Simulation summary

1. trigonal BaMg2P2(0001) with a fcc Ag(111) overlayer: r2SCAN+rVV10 with HSE06 band edges (remark: this method failed a lab check: a barrier's change between two metals on one substrate) n-type Schottky barrier height 0.503 eV, p-type Schottky barrier height 1.25 eV
2. Hg0.125Cd0.875S/ZnSe0.625Te0.375 on InP(001): HSE06 + spin-orbit coupling conduction band offset of the second layer with respect to the first layer 0.950 eV, valence band offset of the first layer with respect to the second layer -0.947 eV, calculated energy gap of the first layer 1.84 eV, calculated energy gap of the second layer 1.84 eV
3. hexagonal Re(10-10)/trigonal BiPO4(0001) stack: r2SCAN+rVV10 shortest nearest-neighbour distance across the interface 2.00 angstrom, interfacial dipole energy -0.129 eV
4. half-Heusler NbFeSb(100) with a β-Mo2N(001) overlayer: r2SCAN+rVV10 with HSE06 band edges (remark: this method failed a lab check: a barrier's change between two metals on one substrate) n-type Schottky barrier height 0.535 eV, p-type Schottky barrier height 0.721 eV
5. monoclinic XeF4(10-2)/tetragonal CuInS2(110) heterojunction: r2SCAN+rVV10 with HSE06 band edges valence band offset of the film with respect to the substrate -2.15 eV, conduction band offset of the film with respect to the substrate 1.31 eV
6. ScNd2Si2 in P4/mbm, tetragonal: DFT-r2SCAN volume per atom 24 Å³ per atom
7. cubic ZrOS(100)/rock-salt MgO(100) stack: r2SCAN+rVV10 work of interfacial separation 1.41 J m⁻², shortest nearest-neighbour distance across the interface 2.07 angstrom, interfacial dipole energy 1.21 eV
8. monoclinic La2Si2O7(011) with an orthorhombic Ru2Si(001) overlayer: r2SCAN+rVV10 with HSE06 band edges (remark: this method failed a lab check: a barrier's change between two metals on one substrate) n-type Schottky barrier height 3.23 eV, p-type Schottky barrier height 3.72 eV
9. cubic ScF3(110)/TiO2(112) [I4_1/amd] heterojunction: r2SCAN+rVV10 with HSE06 band edges valence band offset of the film with respect to the substrate -2.31 eV, conduction band offset of the film with respect to the substrate 2.89 eV
10. monoclinic MgMoO4(110)/hexagonal BeO(10-10) heterojunction: r2SCAN+rVV10 with HSE06 band edges valence band offset of the film with respect to the substrate -0.627 eV, conduction band offset of the film with respect to the substrate -5.11 eV
11. Si/Si0.84375Ge0.15625 interface, strained to Si0.6875Ge0.3125 (001): HSE06 + spin-orbit coupling conduction band offset of the second layer with respect to the first layer 0.127 eV, valence band offset of the first layer with respect to the second layer -0.0747 eV, calculated energy gap of the first layer 0.918 eV, calculated energy gap of the second layer 0.970 eV
12. In2MgGeN4 in I-42m, tetragonal: DFT-r2SCAN volume per atom 14 Å³ per atom